Simulation summary

Formula & Space group & System & Theory & Remark & Result \\
\hline
the gas-phase dissociative ionization e⁻ + SiMe3(iPr) → SiMe2(iPr) + CH3⁺ + 2 e⁻ & - & - & r2SCAN-D4//ωB97X-D3(BJ) & not checked against measurements & thermochemical threshold at 0 K 13.77 eV \\
the gas-phase reaction [LiH]2 → 2 LiH & - & - & PBE0-D3(BJ) & not checked against measurements & Δ_dissH(298 K) 200.6 kJ/mol; entropy of reaction, ΔS_rxn (T = 298 K, P = 1 bar) 125 J/(mol K) \\
single Ru adatom on Mo(110) with Sb in a quarter of its top layer & - & - & RPBE & not checked against measurements; the adatom is partly embedded, or the surface buckles under it; the added element's arrangement is assumed & surface migration energy by the hopping mechanism, easiest direction 1.013 eV; exchange-mechanism migration barrier of the adatom at the surface 0.247 eV \\
WSi2 & - & step along [3-31] on the (110) surface, C11b structure, unreconstructed, one layer high, from the vicinal (2 1 -3) surface with terraces 3.4 Å wide, for the W atom with 9 neighbours within 3.13 Å & PBEsol & - & displacement u_⊥ from the bulk lattice site (normal to the vicinal plane, positive outwards) -0.04 Å; mean bond strain with respect to the bulk crystal -0.3 %; mean energy of the filled d states (E_F set to zero) -2.70 eV \\
conversion of [VO2(OH)2]⁻ to [VO2Cl(OH)]⁻ in water that consumes one Cl⁻ and one H⁺ and releases one H2O & - & - & DLPNO-CCSD(T)/CBS//B3LYP-D4 plus ωB97M-V/SMD solvation with no outer waters and a literature proton hydration energy & not checked against measurements, and ωB97M-V/SMD's mean absolute error on binding constants is 8.1 log units; a large T1 diagnostic & log K_eq at 25 °C 11.9 \\
the aqueous cleavage of the Si-H bond of Si(OSiH3)(SiH3)2-H (a cluster model of silicon's native oxide) by F⁻ & - & 3 further explicit waters, etchant at 1 mol/L, associative path & PBE0-D3(BJ)/SMD//B3LYP-D4 & this method missed its lab check & Gibbs free energy of the reactant complex relative to the separated reactants at 25 °C 27.1 kJ/mol; ΔG of the adduct intermediate with respect to the separate reactants at 25 °C 33.4 kJ/mol; G_rel of the second TS (Si–H bond rupture with H transfer, 25 °C, zero at the isolated reactants) 81.6 kJ/mol; relative Gibbs energy of the post-reaction complex (25 °C, separated reactants as zero) -28.3 kJ/mol \\
amorphous phase of In-Ga-Zn-O with 3:1:2 cation stoichiometry & - & In atom (bonded to 6 O; to 5 O without the defect; 3.27 Å from the defect) at interstitial H (charge -1; as H on metal; nearest metals Ga at 1.6 Å, Zn at 2.1 Å, In at 3.1 Å, Zn at 3.2 Å and In at 3.3 Å) & HSE06 on r2SCAN geometries & such values missed their lab check, which had only other elements; a learned potential made the glass; usually not the lowest form at this charge; includes a lasting rearrangement of the glass & quadrupole coupling constant C_Q of ¹¹⁵In -174 MHz \\
aqueous conversion of [Cu(NH3)(H2O)2]⁺ (distorted T-shaped, singlet) to [Cu(NH3)(H2O)3]⁺ (tetrahedral, singlet) & - & water gained or lost referenced to the liquid & LC-ωPBE-D3(BJ)/SMD//B3LYP-D4 with no outer waters & not checked against measurements & ΔG⦵ at 25 °C 14.2 kJ/mol \\
Al_4 cluster on graphene & - & lowest total energy among the structures sampled, no cluster-surface reaction & PBEsol & the same calculation in r2SCAN+rVV10 missed its lab check & island binding energy per atom with respect to well-separated adatoms (> 0 if bound) 0.52 eV; binding energy of one atom to the rest of the adsorbed cluster, relative to an isolated adatom (positive if bound) 1.10 eV; formation energy per atom with respect to bulk metal 2.02 eV; average binding energy per atom of the supported cluster, free-atom reference (positive = bound) 1.79 eV; fragmentation energy, N → 2 + 2 atoms, both fragments adsorbed 1.96 eV \\
alpha-Al2O3 & R-3c & Sb on Al's site, charge -1, spin 1/2, about C3 symmetry, nucleus: Al with 6 O at 1.85 to 2.00 Å, 4.63 Å from the atom with the most spin, mean of 3 alike & r2SCAN on HSE06 geometries & the isotropic part lacks core polarization & isotropic hyperfine parameter a for ²⁷Al 6.10 MHz; axial part b of the aluminum-27 hyperfine interaction (A∥ = A_iso + 2b) 0.56 MHz \\
beta-Ga2O3 & C2/m & N on O's site next to interstitial H, charge 0, on the O site with 3 Ga at 1.84 to 1.94 Å, atom: O with 3 Ga at 1.86 to 1.98 Å, 1.7 Å from the defect & HSE06 ΔSCF on r2SCAN geometries & such values missed their lab check & O 1s binding energy shift with respect to the corresponding site in the pristine bulk 0.21 eV; O 1s core-level binding energy shift relative to the average over O sites in the perfect crystal 0.34 eV \\
pristine iridium (111) substrate & - & surface Ir atom (bonded to 9 Ir, and to Ge of the adsorbate; 0.1 Å above the adsorbate-free surface's top heavy atom) beside reacted GeCl4 (split into Cl3Ge (on Ir) and Cl (on Ir)), coverage 0.98 × 10¹⁴ cm⁻² & PBEsol ΔSCF on r2SCAN+rVV10 geometries & its lab check passed, but had no case like this; other products may be lower & Ir 4f7/2 BE (vs. E_F, one-point calibration to experiment) 60.62 eV; Ir 4f7/2 CLS relative to the substrate component -0.19 eV \\
gas-phase reaction e + WH2Cl2 → WH2Cl + Cl⁺ + 2e & - & - & ωB97M-V//ωB97X-D3(BJ) & not checked against measurements & thermochemical threshold at 0 K 17.45 eV \\
reaction Ru(CH2CHCHCH2)(PhEt)* → Ru(CH2CHCHCH)(PhEt)* + H* on Ru(0001) & - & PhEt: ethylbenzene & r2SCAN+rVV10//rev-vdW-DF2 & the same calculation in rev-vdW-DF2 missed its lab check & E_TS − E_IS, with the adsorbed reactant as initial state 0.43 eV; E_TS − E(gas-phase reactant) -3.48 eV \\
InGaZnO4 (amorphous, low density, 5.53 g/cm³) & - & Zn atom (bonded to 4 O; 3.25 Å from the defect) at an O vacancy holding two H (charge 0; as two H on metals; the missing O was bonded to 3 In and 1 Ga; nearest metals Ga at 1.9 Å, In at 2.3 Å, In at 2.4 Å, In at 2.8 Å and In at 3.6 Å) & LAK on r2SCAN geometries & such values missed their lab check; a learned potential made the glass; includes a lasting rearrangement of the glass & QCC C_Q for Zn-67 23.5 MHz \\
dissociative attachment process e + GeH3 → H + GeH2⁻ in the gas phase & - & - & CCSD(T)//ωB97X-D3(BJ) & not checked against measurements & thermochemical threshold at 0 K 1.38 eV \\
clean (111) surface of copper & - & reaction Ru(dmbd)(CO)3 → Ru(dmbd)(CO)2* + CO* (Ru(dmbd)(CO)3 = tricarbonyl(2,3-dimethylbutadiene)ruthenium) at a full inhibitor layer of ethanol (bound by EtOH → C2H5O* + ½ H2; 4.7 per nm²), 1.48 nm² surface unit cell, gas-phase pressure of 10 Pa & transition-state theory on rev-vdW-DF2//r2SCAN+rVV10 & not checked against measurements; from a constrained structure, not a true saddle; the inhibitors move aside, over an unknown barrier; the product can fall back, so it assumes a further step that takes 1 s; with estimated vibrations & base-10 logarithm of the per-site net rate in s⁻¹ at 150 °C, assuming no competing reactions -28.8; base-10 logarithm of the per-site net rate in s⁻¹ at 250 °C, assuming no competing reactions -26.4; base-10 logarithm of the per-site net rate in s⁻¹ at 350 °C, assuming no competing reactions -24.8 \\
reaction Ge(SiCl3)Cl3(g) + e⁻ → GeCl3(g) + SiCl3⁺(g) + 2e⁻ & - & - & ωB97M-V//ωB97X-D3(BJ) & not checked against measurements & thermochemical threshold at 0 K 10.68 eV \\
WO3 & P21/c, no. 14 & Ge at the W position, dopant-favourable growth limit, (Δμ_Ge, Δμ_W) = (-3.25, -5.96) eV with respect to the elements & r2SCAN with HSE06 band edges & not checked against measurements & ΔE_f(q = +3) with the Fermi energy at the VBM 0.34 eV; ΔE_f(q = +2) with the Fermi energy at the VBM 1.26 eV; ΔE_f(q = +1) with the Fermi energy at the VBM 2.58 eV; ΔE_f(q = 0) with the Fermi energy at the VBM 4.27 eV; ΔE_f(q = -1) with the Fermi energy at the VBM 5.15 eV; ΔE_f(q = -2) with the Fermi energy at the VBM 6.42 eV \\
RuAl(110) (clean surface) & - & N atom (bonded to 2 C and Ti; N-C 1.43 to 1.44 Å, N-Ti 1.95 Å) of intact adsorbed Ti(NMe2)4, coverage 1.00 × 10¹⁴ cm⁻² & RPBE ΔSCF on r2SCAN+rVV10 geometries & its lab check passed, but had no case like this & N 1s BE (vs. E_F, one-point calibration to experiment) 398.14 eV \\
aqueous conversion of [TiO(C4H6O6)(H2O)4]²⁺ (distorted octahedral, singlet, ligand bound by 1 carboxyl O, protonated at alcohol O ×2 and carboxyl O ×2) to [Ti(C4H5O6)(OH)(H2O)3]²⁺ (octahedral, singlet, ligand bound by 1 alcohol O and 1 carboxyl O, protonated at alcohol O and carboxyl O ×2) & - & balanced by liquid water; ligand, in any protonation state: L-tartrate & r2SCAN-D4/SMD//B3LYP-D4 with no outer waters & not checked against measurements & ΔG⦵ at 25 °C -22.2 kJ/mol \\
amorphous HfO2 with 6.7 F/nm² & - & reaction Hf(NMe2)2* + F* + HNMe2(g) → Hf(NMe2)3* + HF(g) at a top Hf atom (originally bonded to 5 F and 1 O), 1.19 nm² supercell & r2SCAN+rVV10 & not checked against measurements; one patch of a glass that a learned potential made; the surface is metastable, as it has a lower form & ΔE of ligand uptake 1.36 eV \\
zinc-blende ZnS & F-43m & N on S's site, in its lowest form at each charge & HSE06 & not checked against measurements & lowest eigenvalue of the elastic dipole tensor in charge state 0 (positive for lattice expansion) -4.7 eV; middle principal value of the elastic dipole tensor P_ij at q = 0 (positive = expands the crystal) -4.7 eV; largest principal value of the elastic dipole tensor in charge state 0 (positive for lattice expansion) -1.7 eV \\
neutral Rb atom interacting with a neutral Bi atom in vacuum & - & lowest-energy electronic state found & scalar-relativistic r2SCAN & - & relative energy E_rel of the second-lowest vs. the lowest electronic configuration found at 0.35 Å 0.60 eV; relative energy E_rel of the second-lowest vs. the lowest electronic configuration found at 0.6 Å 0.78 eV; relative energy E_rel of the second-lowest vs. the lowest electronic configuration found at 0.7 Å 0.45 eV; relative energy E_rel of the second-lowest vs. the lowest electronic configuration found at 2.2 Å 0.69 eV; relative energy E_rel of the second-lowest vs. the lowest electronic configuration found at 2.4 Å 0.02 eV; relative energy E_rel of the second-lowest vs. the lowest electronic configuration found at 2.6 Å 0.54 eV \\
O_i near the a-Al2O3/a-InGa3Zn2O8 interface & - & 1.2 Å into the amorphous Al2O3 from interface 2, bonded to 1 Ga + 1 O + 1 Zn at charge +2, bonded to 2 Al + 1 Zn at charge -2 & TASK & one site in one model; includes a wider rearrangement of the stack; not converged with the cell's size; the same calculation in HSE06 missed its lab check & effective Hubbard correlation energy U of the defect at charge -1 -0.10 eV \\
the first transition state in the aqueous cleavage of the Si-N bond of Si(NH2)-NH at a corner of the cage Si4(NH)6, whose other corners bear H (a cluster model of silicon nitride) by OH⁻ & - & 3 further explicit waters, etchant at 1 mol/L, associative path; at this point: Si-O forms & B3LYP-D4/C-PCM & - & Si–N distance to the leaving group 1.784 Å; imaginary-mode frequency ν_i (magnitude) 142 cm⁻¹; forming Si–O bond distance 2.488 Å; angle of the bond being formed to the leaving-group bond 77 ° \\
SiO2 (amorphous, ordinary density, from bond switching) & - & one Ar atom, energetically preferred site in one glass model, centered 3.2 Å from the nearest atom of the unperturbed network, closest approach Ar–O at 3.22 Å & rev-vdW-DF2 on r2SCAN+rVV10 geometries & not checked against measurements; the glass is a bond-switching model & E_sol (vs. free gas, < 0 if bound) -0.23 eV \\
aqueous [Ga(NO3)(H2O)5]²⁺ & - & octahedral, singlet, ligand bound by 1 O; ligand, in any protonation state: nitrate & B3LYP-D4/C-PCM with 12 explicit outer waters & - & Ga–O(ligand) distance (mean) 2.064 Å; mean Ga–O(aqua) distance 1.989 Å; no. of H-bonds donated to outer H₂O 9; hydrogen-bond number N_HB (donor: outer waters, acceptor: solute) 1 \\
neutral P atom interacting with a neutral Kr atom in vacuum & - & spin treatment: unrestricted, state: lowest found & scalar-relativistic LDA & unlike r2SCAN's & N_α − N_β at R = 0.9 Å 1 \\
aqueous conversion of [Zn(HO2)(H2O)5]⁺ (octahedral, singlet, ligand bound by 1 O, protonated at O) to [Zn(H2O2)(OH)(H2O)4]⁺ (octahedral, singlet, ligand bound by 1 OH, protonated at O and coordinated O) & - & balanced by liquid water; ligand, in any protonation state: peroxide & ωB97M-V/SMD//B3LYP-D4 with no outer waters & not checked against measurements & ΔG⦵ at 25 °C 2.7 kJ/mol \\
second transition state in the aqueous cleavage of the Zn-O bond of Zn(OH)(H2O)2-OZn(OH)(H2O)2 (a cluster model of an oxide of In, Ga, Zn or Sn, such as IGZO or ITO) by F⁻ & - & 3 further explicit waters, etchant at 1 mol/L, a path on which the metal first binds the new group; at this point: Zn-O breaks & B3LYP-D4/C-PCM & - & Zn–O distance to the leaving group 2.928 Å; imaginary-mode frequency ν_i (magnitude) 76 cm⁻¹ \\
the Σ33 (225)[1-10] symmetric tilt grain boundary in CsCl-type IrAl & - & - & LAK + Landauer transport & the same calculation in r2SCAN missed its lab check on pure metals' clean boundaries; may not be converged & RA product 13.2 fΩ m²; average probability of electron reflection 78.9 %; Landauer G/A 0.05963 ×10¹⁵ S/m² \\